{"compound": "the reaction SiH2Cl2* → SiH2Cl* + Cl* on Ni/Si-terminated NiSi(111)", "method": "harmonic transition-state theory on RPBE//rev-vdW-DF2", "remark": "the saddle is mainly another motion than the bond's breaking; further bonds break past the saddle; the reactant is unbound in this method, so this means little", "log10 of the forward rate constant in s⁻¹ (200 °C)": 6.8, "log10 of the forward rate constant in s⁻¹ (300 °C)": 7.7, "log10 of the forward rate constant in s⁻¹ (400 °C)": 8.3}
{"compound": "the reaction CH3CH2CH2CH3* → CH3CH2CH2CH2* + H* on Rh(111)", "method": "harmonic transition-state theory on optB88-vdW//rev-vdW-DF2", "remark": "the same calculation in rev-vdW-DF2 missed its lab check on barriers", "log10 of the forward rate constant in s⁻¹ (200 °C)": 5.7, "log10 of the forward rate constant in s⁻¹ (300 °C)": 6.8, "log10 of the forward rate constant in s⁻¹ (400 °C)": 7.7, "log10 of the backward rate constant in s⁻¹ (300 °C, per site at unit coverages)": 8.0, "log10 of the reaction probability per collision from the gas (300 °C)": -3.1}
{"compound": "surface reaction H2(ads) → 2 H(ads) on Ru(10-15) with 2.4 preadsorbed EtCp ligands per nm²", "system": "1.69 nm² cell", "method": "harmonic transition-state theory on r²SCAN+rVV10//rev-vdW-DF2", "remark": "the same calculation in rev-vdW-DF2 missed its lab check on clean surfaces' barriers; it may split as it lands", "log10 of the forward rate constant in s⁻¹ (200 °C)": 13.0, "log10 of the forward rate constant in s⁻¹ (300 °C)": 13.1, "log10 of the forward rate constant in s⁻¹ (400 °C)": 13.1}
{"compound": "CH3CH2OH* + Br* -> CH3CH2O* + HBr* on Mo (110)", "method": "harmonic transition-state theory on RPBE//rev-vdW-DF2", "log10 of the forward rate constant in s⁻¹ (200 °C, per site at unit coverages)": -1.3, "log10 of the forward rate constant in s⁻¹ (300 °C, per site at unit coverages)": 1.1, "log10 of the forward rate constant in s⁻¹ (400 °C, per site at unit coverages)": 2.9, "log10 of the backward rate constant in s⁻¹ (300 °C, per site at unit coverages)": 9.2}
{"compound": "dissociation of adsorbed Al(CH3)Cl2 into adsorbed Al(CH3)Cl and Cl on the Al/Ni-terminated NiAl(110) surface", "method": "harmonic transition-state theory on rev-vdW-DF2", "remark": "this method missed its lab check on barriers", "log10 of the forward rate constant in s⁻¹ (200 °C)": 8.9, "log10 of the forward rate constant in s⁻¹ (300 °C)": 9.6, "log10 of the forward rate constant in s⁻¹ (400 °C)": 10.1, "log10 of the backward rate constant in s⁻¹ (300 °C, per site at unit coverages)": 11.4, "log10 of the reaction probability per collision from the gas (300 °C)": 0.0}
{"compound": "bond-breaking step (CH3)2NNH2* → CH3N(CH2)NH2* + H* on fluorine-precovered iridium (111), 11.6 F nm⁻²", "system": "1.03 nm² cell", "method": "harmonic transition-state theory on r²SCAN+rVV10//rev-vdW-DF2", "remark": "the same calculation in rev-vdW-DF2 missed its lab check on clean surfaces' barriers; may be too fast, as any rise to the separated fragments isn't counted", "log10 of the forward rate constant in s⁻¹ (200 °C)": 10.4, "log10 of the forward rate constant in s⁻¹ (300 °C)": 10.8, "log10 of the forward rate constant in s⁻¹ (400 °C)": 11.1}
{"compound": "the reaction Al(Cp)* → Al* + (Cp)* on Al/Sc-terminated Al3Sc(111)", "method": "harmonic transition-state theory on rev-vdW-DF2", "remark": "this method missed its lab check on barriers", "log10 of the forward rate constant in s⁻¹ (200 °C)": 8.3, "log10 of the forward rate constant in s⁻¹ (300 °C)": 8.9, "log10 of the forward rate constant in s⁻¹ (400 °C)": 9.3, "log10 of the backward rate constant in s⁻¹ (300 °C, per site at unit coverages)": 4.2, "log10 of the reaction probability per collision from the gas (300 °C)": 0.0}
{"compound": "surface reaction SiClOCH3_ads → CH3O_ads + SiCl_ads on TaSi2(10-12), Si termination", "method": "harmonic transition-state theory on rev-vdW-DF2", "remark": "this method missed its lab check on barriers", "log10 of the forward rate constant in s⁻¹ (200 °C)": 12.3, "log10 of the forward rate constant in s⁻¹ (300 °C)": 12.4, "log10 of the forward rate constant in s⁻¹ (400 °C)": 12.5, "log10 of the backward rate constant in s⁻¹ (300 °C, per site at unit coverages)": 8.1}
{"compound": "the reaction Si2H6* → 2 SiH3* on Si-terminated tetragonal MoSi2(112) precovered with 7.3 O per nm²", "system": "1.24 nm² cell", "method": "harmonic transition-state theory on rev-vdW-DF2", "remark": "this method missed its lab check on clean surfaces' barriers; the surface itself rearranges; the layer rearranges into a lower form than its reference; the layer has a lower arrangement that the search missed; counts from the reactant's rearranged layer; may include a further rebuilding of the surface; DFT didn't follow the whole path", "log10 of the forward rate constant in s⁻¹ (200 °C)": 6.8, "log10 of the forward rate constant in s⁻¹ (300 °C)": 7.7, "log10 of the forward rate constant in s⁻¹ (400 °C)": 8.3, "log10 of the backward rate constant in s⁻¹ (300 °C, per site at unit coverages)": -6.7}
{"compound": "H atom transfer from adsorbed (CH3)3CN to the Si-terminated Mo5Si3(110) surface, leaving CH3C(CH2)(CH3)N*", "method": "harmonic transition-state theory on RPBE//rev-vdW-DF2", "remark": "the barrier may be too low, as DFT didn't follow the whole path", "log10 of the forward rate constant in s⁻¹ (200 °C)": -5.5, "log10 of the forward rate constant in s⁻¹ (300 °C)": -2.4, "log10 of the forward rate constant in s⁻¹ (400 °C)": -0.2, "log10 of the backward rate constant in s⁻¹ (300 °C, per site at unit coverages)": -1.7}